Calculated properties

With r2SCAN meta-GGA, we obtain for PtSnSb in P2/m, no. 10 an unscreened free-carrier plasma energy ħω_p of 4.88 eV, a smallest principal Drude plasma energy ħω_p of 4.28 eV, a lowest plasmon energy of 15.96 eV, an opaque-surface solar absorptance α_sol of 43 %, a visible transmittance T_vis at a film thickness of 10 nm of 20 % and a width of the hyperbolic frequency range of 0.00 eV.
Calculations on Ba3Al2SnSi in Imm2 with r2SCAN meta-GGA yield an unscreened free-carrier plasma energy ħω_p of 1.99 eV, a smallest principal Drude plasma energy ħω_p of 0.60 eV, a lowest plasmon energy of 10.40 eV, an opaque-surface solar absorptance α_sol of 59 %, a visible transmittance T_vis at a film thickness of 10 nm of 32 % and a width of the hyperbolic frequency range of 0.23 eV.
With r2SCAN meta-GGA, we obtain for KMo₃S₃ in P6₃/m, no. 176 an unscreened free-carrier plasma energy ħω_p of 1.83 eV, a smallest principal Drude plasma energy ħω_p of 0.03 eV, a lowest plasmon energy of 0.84 eV, an onset of interband transitions of 2.08 eV, a width of the transparent region above the plasmon frequency of 1.23 eV and an opaque-surface solar absorptance α_sol of 65 %.
With r2SCAN meta-GGA, we obtain for SrYB₁₂ in P4/mmm, no. 123 an unscreened free-carrier plasma energy ħω_p of 3.95 eV, a smallest principal Drude plasma energy ħω_p of 3.22 eV, a lowest plasmon energy of 1.53 eV, a width of the transparent region above the plasmon frequency of 0.89 eV, an opaque-surface solar absorptance α_sol of 59 % and a visible transmittance T_vis at a film thickness of 10 nm of 81 %.
With r2SCAN meta-GGA, we obtain for Ni3InGe2 in P6/mmm an unscreened free-carrier plasma energy ħω_p of 4.76 eV, a smallest principal Drude plasma energy ħω_p of 3.36 eV, a lowest plasmon energy of 15.54 eV, a plasmonic quality factor −ε_1/ε_2 at 633 nm of 0.42, an opaque-surface solar absorptance α_sol of 41 % and a visible transmittance T_vis at a film thickness of 10 nm of 35 %.
With r2SCAN meta-GGA, we obtain for ZrTa2Mn3 in P4/mmm an unscreened free-carrier plasma energy ħω_p of 4.67 eV, a smallest principal Drude plasma energy ħω_p of 4.25 eV, a lowest plasmon energy of 20.66 eV, an opaque-surface solar absorptance α_sol of 44 %, a visible transmittance T_vis at a film thickness of 10 nm of 12 % and a width of the hyperbolic frequency range of 0.00 eV.
With r2SCAN meta-GGA, we obtain for MgTi4Ni5 in P4/mmm an unscreened free-carrier plasma energy ħω_p of 4.67 eV, a smallest principal Drude plasma energy ħω_p of 4.22 eV, a lowest plasmon energy of 15.32 eV, an opaque-surface solar absorptance α_sol of 43 %, a visible transmittance T_vis at a film thickness of 10 nm of 32 % and a width of the hyperbolic frequency range of 0.00 eV.
With r2SCAN meta-GGA, we obtain for Ag₄ZnGa₃ in Immm, no. 71 an unscreened free-carrier plasma energy ħω_p of 7.41 eV, a smallest principal Drude plasma energy ħω_p of 6.90 eV, a lowest plasmon energy of 11.67 eV, a plasmonic quality factor −ε_1/ε_2 at 633 nm of 1.3, an opaque-surface solar absorptance α_sol of 19 % and a visible transmittance T_vis at a film thickness of 10 nm of 18 %.
With r2SCAN meta-GGA, we obtain for LaIr in Pnma, no. 62 an unscreened free-carrier plasma energy ħω_p of 2.37 eV, a smallest principal Drude plasma energy ħω_p of 1.87 eV, a lowest plasmon energy of 10.91 eV, an opaque-surface solar absorptance α_sol of 40 %, a visible transmittance T_vis at a film thickness of 10 nm of 14 % and a width of the hyperbolic frequency range of 0.00 eV.
With r2SCAN meta-GGA, we obtain for TiPd₉Sn₂ in P4/mmm, no. 123 an unscreened free-carrier plasma energy ħω_p of 2.66 eV, a smallest principal Drude plasma energy ħω_p of 2.42 eV, a plasmonic quality factor −ε_1/ε_2 at 633 nm of 0.07, an opaque-surface solar absorptance α_sol of 36 %, a visible transmittance T_vis at a film thickness of 10 nm of 13 % and a width of the hyperbolic frequency range of 0.00 eV.
Calculations on Ti₃PtN in R-3c, no. 167 with r2SCAN meta-GGA yield an unscreened free-carrier plasma energy ħω_p of 2.20 eV, a smallest principal Drude plasma energy ħω_p of 2.04 eV, a lowest plasmon energy of 13.72 eV, an opaque-surface solar absorptance α_sol of 46 %, a visible transmittance T_vis at a film thickness of 10 nm of 25 % and a width of the hyperbolic frequency range of 0.00 eV.
With r2SCAN meta-GGA, we obtain for TiIr₂Ga₂ in Pmmn, no. 59 an unscreened free-carrier plasma energy ħω_p of 3.65 eV, a smallest principal Drude plasma energy ħω_p of 2.84 eV, a lowest plasmon energy of 14.82 eV, an opaque-surface solar absorptance α_sol of 46 %, a visible transmittance T_vis at a film thickness of 10 nm of 21 % and a width of the hyperbolic frequency range of 0.00 eV.
With r2SCAN meta-GGA, we obtain for MoNiPt₂ in Pmmm, no. 47 an unscreened free-carrier plasma energy ħω_p of 6.10 eV, a smallest principal Drude plasma energy ħω_p of 5.02 eV, a lowest plasmon energy of 19.56 eV, a plasmonic quality factor −ε_1/ε_2 at 633 nm of 0.05, an opaque-surface solar absorptance α_sol of 31 % and a visible transmittance T_vis at a film thickness of 10 nm of 8 %.
Calculations on Hf₁₂In₃Bi in P4/mmm, no. 123 with r2SCAN meta-GGA yield an unscreened free-carrier plasma energy ħω_p of 2.86 eV, a smallest principal Drude plasma energy ħω_p of 2.48 eV, a lowest plasmon energy of 16.64 eV, a plasmonic quality factor −ε_1/ε_2 at 633 nm of 0.26, an opaque-surface solar absorptance α_sol of 39 % and a visible transmittance T_vis at a film thickness of 10 nm of 24 %.
Calculations on SrPd₃As in P4/nmm, no. 129 with r2SCAN meta-GGA yield an unscreened free-carrier plasma energy ħω_p of 3.22 eV, a lowest plasmon energy of 12.54 eV, an opaque-surface solar absorptance α_sol of 49 %, a visible transmittance T_vis at a film thickness of 10 nm of 30 %, a width of the hyperbolic frequency range of 0.00 eV and an average imaginary part of the interband relative permittivity (800–2500 nm) of 24.
With r2SCAN meta-GGA, we obtain for Zr₆NiSn₂H₁₀ in P-62c, no. 190 an unscreened free-carrier plasma energy ħω_p of 1.57 eV, a smallest principal Drude plasma energy ħω_p of 1.51 eV, a lowest plasmon energy of 18.09 eV, an opaque-surface solar absorptance α_sol of 45 %, a visible transmittance T_vis at a film thickness of 10 nm of 26 % and a width of the hyperbolic frequency range of 0.00 eV.
Calculations on Sc5Sb4Se in Immm with r2SCAN meta-GGA yield an unscreened free-carrier plasma energy ħω_p of 3.05 eV, a smallest principal Drude plasma energy ħω_p of 2.78 eV, a lowest plasmon energy of 16.12 eV, an opaque-surface solar absorptance α_sol of 58 %, a visible transmittance T_vis at a film thickness of 10 nm of 31 % and a width of the hyperbolic frequency range of 0.00 eV.
Calculations on La₂CuAu₃ in Pmm2, no. 25 with r2SCAN meta-GGA yield an unscreened free-carrier plasma energy ħω_p of 4.60 eV, a smallest principal Drude plasma energy ħω_p of 3.95 eV, a lowest plasmon energy of 11.42 eV, a plasmonic quality factor −ε_1/ε_2 at 633 nm of 1.2, an opaque-surface solar absorptance α_sol of 36 % and a visible transmittance T_vis at a film thickness of 10 nm of 47 %.
Calculations on Ca₃Ag₃Au in R-3, no. 148 with r2SCAN meta-GGA yield an unscreened free-carrier plasma energy ħω_p of 3.79 eV, a smallest principal Drude plasma energy ħω_p of 3.62 eV, a lowest plasmon energy of 9.83 eV, a plasmonic quality factor −ε_1/ε_2 at 633 nm of 1.2, an opaque-surface solar absorptance α_sol of 27 % and a visible transmittance T_vis at a film thickness of 10 nm of 41 %.
With r2SCAN meta-GGA, we obtain for MgNi₃B in Pm-3m, no. 221 an unscreened free-carrier plasma energy ħω_p of 3.85 eV, a lowest plasmon energy of 16.25 eV, a plasmonic quality factor −ε_1/ε_2 at 633 nm of 0.50, an opaque-surface solar absorptance α_sol of 41 %, a visible transmittance T_vis at a film thickness of 10 nm of 33 % and an average imaginary part of the interband relative permittivity (800–2500 nm) of 35.
With r2SCAN meta-GGA, we obtain for Sr₂NiGe₃ in Fmmm, no. 69 an unscreened free-carrier plasma energy ħω_p of 3.21 eV, a smallest principal Drude plasma energy ħω_p of 1.87 eV, a lowest plasmon energy of 12.76 eV, an opaque-surface solar absorptance α_sol of 55 %, a visible transmittance T_vis at a film thickness of 10 nm of 38 % and a width of the hyperbolic frequency range of 0.00 eV.
Calculations on Sc2CrAl3 in P63/mmc with r2SCAN meta-GGA yield an unscreened free-carrier plasma energy ħω_p of 2.43 eV, a smallest principal Drude plasma energy ħω_p of 2.25 eV, a lowest plasmon energy of 15.30 eV, a plasmonic quality factor −ε_1/ε_2 at 633 nm of 0.02, an opaque-surface solar absorptance α_sol of 43 % and a visible transmittance T_vis at a film thickness of 10 nm of 23 %.
Calculations on Cu₆ZnSi in P-6m2, no. 187 with r2SCAN meta-GGA yield an unscreened free-carrier plasma energy ħω_p of 6.99 eV, a smallest principal Drude plasma energy ħω_p of 6.37 eV, a lowest plasmon energy of 14.00 eV, a plasmonic quality factor −ε_1/ε_2 at 633 nm of 1.6, an opaque-surface solar absorptance α_sol of 25 % and a visible transmittance T_vis at a film thickness of 10 nm of 36 %.
With r2SCAN meta-GGA, we obtain for Hf₅N₄ in I4/m, no. 87 an unscreened free-carrier plasma energy ħω_p of 3.90 eV, a smallest principal Drude plasma energy ħω_p of 2.94 eV, a lowest plasmon energy of 19.43 eV, a plasmonic quality factor −ε_1/ε_2 at 633 nm of 0.03, an opaque-surface solar absorptance α_sol of 38 % and a visible transmittance T_vis at a film thickness of 10 nm of 20 %.
With r2SCAN meta-GGA, we obtain for ScMgRh4 in F-43m an unscreened free-carrier plasma energy ħω_p of 4.66 eV, a lowest plasmon energy of 9.35 eV, a plasmonic quality factor −ε_1/ε_2 at 633 nm of 0.57, an opaque-surface solar absorptance α_sol of 30 %, a visible transmittance T_vis at a film thickness of 10 nm of 16 % and an average imaginary part of the interband relative permittivity (800–2500 nm) of 62.
Calculations on Pd₃GeAs in Pmc2₁, no. 26 with r2SCAN meta-GGA yield an unscreened free-carrier plasma energy ħω_p of 3.99 eV, a smallest principal Drude plasma energy ħω_p of 3.02 eV, a lowest plasmon energy of 14.84 eV, a plasmonic quality factor −ε_1/ε_2 at 633 nm of 0.24, an opaque-surface solar absorptance α_sol of 38 % and a visible transmittance T_vis at a film thickness of 10 nm of 26 %.
Calculations on IrIn₃F in Cmmm, no. 65 with r²SCAN+rVV10 yield an unscreened free-carrier plasma energy ħω_p of 4.71 eV, a smallest principal Drude plasma energy ħω_p of 4.51 eV, a lowest plasmon energy of 1.81 eV, a width of the transparent region above the plasmon frequency of 0.29 eV, an opaque-surface solar absorptance α_sol of 46 % and a visible transmittance T_vis at a film thickness of 10 nm of 79 %.
With r2SCAN meta-GGA, we obtain for ZrRhGe in P-62m, no. 189 an unscreened free-carrier plasma energy ħω_p of 2.72 eV, a smallest principal Drude plasma energy ħω_p of 0.91 eV, a lowest plasmon energy of 16.92 eV, an opaque-surface solar absorptance α_sol of 48 %, a visible transmittance T_vis at a film thickness of 10 nm of 19 % and a width of the hyperbolic frequency range of 0.34 eV.
Calculations on Sc3PtAg2 in P4/mmm with r2SCAN meta-GGA yield an unscreened free-carrier plasma energy ħω_p of 5.26 eV, a smallest principal Drude plasma energy ħω_p of 4.56 eV, a lowest plasmon energy of 11.42 eV, a plasmonic quality factor −ε_1/ε_2 at 633 nm of 0.58, an opaque-surface solar absorptance α_sol of 39 % and a visible transmittance T_vis at a film thickness of 10 nm of 56 %.
Calculations on RhZnGa₂ in Cmcm, no. 63 with r2SCAN meta-GGA yield an unscreened free-carrier plasma energy ħω_p of 5.61 eV, a smallest principal Drude plasma energy ħω_p of 4.08 eV, a lowest plasmon energy of 16.23 eV, a plasmonic quality factor −ε_1/ε_2 at 633 nm of 0.13, an opaque-surface solar absorptance α_sol of 42 % and a visible transmittance T_vis at a film thickness of 10 nm of 30 %.
Calculations on CrMnRuSb in F-43m, no. 216 with r2SCAN meta-GGA yield an unscreened free-carrier plasma energy ħω_p of 2.60 eV, a lowest plasmon energy of 20.01 eV, an opaque-surface solar absorptance α_sol of 53 %, a visible transmittance T_vis at a film thickness of 10 nm of 22 % and an average imaginary part of the interband relative permittivity (800–2500 nm) of 17.
Calculations on Ti₄ZnGaN₂ in P-6m2, no. 187 with r2SCAN meta-GGA yield an unscreened free-carrier plasma energy ħω_p of 2.47 eV, a smallest principal Drude plasma energy ħω_p of 1.98 eV, a lowest plasmon energy of 15.56 eV, an opaque-surface solar absorptance α_sol of 44 %, a visible transmittance T_vis at a film thickness of 10 nm of 23 % and a width of the hyperbolic frequency range of 0.00 eV.